- AuAg7InGa (space group Pm): DFT-PBEsol mean distance from the Ga site to its 12 nearest neighbours 2.903 Å
- GaFe3Mo3Ge (space group Pm): DFT-PBE mean distance from the Ga site to its 12 nearest neighbours 2.713 Å